Computed values

Calculations on an O atom (bonded to 2 In, 1 Ga and 1 Zn; 3.06 Å from the defect) at interstitial H (charge +1; as a hydroxyl; nearest metals Zn at 2.4 Å, In at 2.6 Å, In at 2.7 Å, In at 2.8 Å and In at 2.8 Å) in amorphous InGaZnO4 (cooled at 3 K/ps) with LAK on r²SCAN geometries (remark: such values missed their lab check; a learned potential made the glass) yield a nuclear quadrupole coupling constant C_Q of ¹⁷O of -2.57 MHz.

Calculations on CF2(ads) on clean W(110) (molecular adsorption, coverage 0.88 nm⁻²) with RPA@PBEsol//r²SCAN+rVV10 (remark: not checked against measurements; at best metastable, as a reacted form is lower in r2SCAN+rVV10) yield a ΔE_ads (negative means binding) of -2.08 eV.

With rev-vdW-DF2//r²SCAN+rVV10, we obtain for HfCl4 adsorbed on a full inhibitor layer of acetic acid (bound by AcOH + OH* → C2H3O2* + H2O; 3.9 per nm²), less one molecule per cell, on amorphous Ta2O5 film surface with an areal OH density of 4.7/nm² (1.27 nm² supercell) (remark: not checked against measurements; one patch of a glass that a learned potential made; the slab has a lower form) a molecular ΔE_ads (negative for binding) of -1.70 eV.

With r²SCAN molecular dynamics, we obtain for one impact of a neutral 5 eV Cl atom on pristine Si(100) in the p(2×2) asymmetric-dimer structure (arriving at 90° to the surface plane, directed at a point 0.1 Å from the highest silicon atom, line of approach 0.10 Å from top Si and 1.82 Å from Si 1.4 Å down from the top, target at 0 K, depths beneath the host's outermost atom, negative toward the vacuum) (remark: one trajectory, not a mean) a kinetic energy of the projectile at t = 109.2 fs of 0.47 eV, a kinetic energy of the projectile at t = 148.2 fs of 0.33 eV, a kinetic energy of the projectile at t = 205 fs of 1.83 eV, a kinetic energy of the projectile at t = 245.8 fs of 1.47 eV, a kinetic energy of the projectile at t = 269.8 fs of 1.08 eV and a kinetic energy of the projectile at t = 329.8 fs of 0.58 eV.

Calculations on Si0.5Ge0.5(100)-(2×1), with one H on each dimer atom, after replacing 0.8 H per nm² by Cl (1.23 nm² surface cell) with r²SCAN+rVV10 (remark: one random arrangement of the alloy) yield a mean net atomic charge (Bader) before modification, surface Si that gains 1 added Cl neighbors of 0.96 e, a mean atoms-in-molecules (AIM) Bader charge after the modification for surface Si having 1 added Cl in its coordination shell of 0.95 e, an initial mean bond distance to back-bonded Ge neighbours, intact bonds, for surface Si that takes up 1 added Cl of 2.407 angstrom and an average length of the unbroken Si–Ge back bonds after surface modification, for surface Si atoms with 1 added Cl attached of 2.406 angstrom.

Calculations on Sc3MgRu2 (space group P4/mmm) ((111) top surface, current along [1-10], single crystal with fully diffuse surfaces) with r²SCAN + a Boltzmann size-effect model (remark: not checked against measurements; its bulk resistivity comes from a calculation that missed its lab check) yield a 295 K resistivity of a 5 nm-thick film of 32.3 μΩ cm, a 295 K resistivity of a 10 nm-thick film of 22.3 μΩ cm and a 295 K resistivity of a 20 nm-thick film of 17.1 μΩ cm.

Calculations on migration of atomic hydrogen into the Mo(321) stepped surface (1.8 H atoms/nm², from the lowest-energy site within 2.15 Å below the surface to the lowest-energy site at a depth of 2.15–4.3 Å) with RPBE on rescaled rev-vdW-DF2 geometries yield a ZPE-uncorrected overall barrier of 0.21 eV.

With HSE06 ΔSCF on r²SCAN+rVV10 geometries, we obtain for a Hf atom (bonded to 4 O, and to N of the surface) of intact adsorbed Hf(OiPr)4 on β-Si3N4(0001) with 6.0 NH2 and 6.0 NH per nm² (coverage 0.67 per nm²) (remark: not checked against measurements; less sure for a transition metal in a compound) a core-level Hf 4f7/2 binding-energy shift (relative to Hf bonded to 4 O in gaseous Hf(OiPr)4) of -1.17 eV.

With r²SCAN+rVV10 on rev-vdW-DF2 geometries, we obtain for an ordered monolayer of the carboxylic acid C3H6O2 (R-COOH → RCOO* + H*, R = ethyl, H* on a surface anion) on bare m-ZrO2(-111) surface (remark: not checked against measurements; a small difference, which magnifies errors) an energy change per molecule added on taking the packing density from 2.25 to 4.51 per nm² (negative if energy is released) of -1.7 eV.

With r²SCAN+rVV10//rev-vdW-DF2, we obtain for the surface step AlH3(N(CH3)3)* → AlH3* + N(CH3)3* on the Al/Ir-terminated IrAl(110) surface (remark: this method puts whole depositions too far uphill; a bond is so stretched that an adsorbate may be little more than its pieces) a reaction energy with each species adsorbed separately of 0.28 eV.

With r²SCAN-D4/SMD//B3LYP-D4 with no outer waters and a literature proton hydration energy, we obtain for the aqueous half-reaction [FeCl(H2O)5]²⁺ + e⁻ ⇌ [FeCl(H2O)5]⁺ (remark: the same calculation in ωB97M-V/SMD missed its lab check; the method's mean absolute error on like measurements is 0.26 V) a standard half-cell reduction potential versus SHE of 0.72 V.

With ωB97X-D3(BJ), we obtain for gaseous LaMeCl2⁻ (doublet, anion of: dichloro(methyl)lanthanum) a Hirshfeld charge on La of 0.25 e, a q_Hirshfeld(CH₃) of -0.40 e, a Hirshfeld net atomic charge on each chlorine of -0.42 e, a Hirshfeld spin density on La of 0.94, a Hirshfeld spin population of the methyl group of 0.03 and a Hirshfeld atomic spin population of each Cl of 0.01.